According to r2SCAN+rVV10, a Bi2MgTiO6(01-12) slab [R3] has a surface energy per unit area of 0.91 J/m2.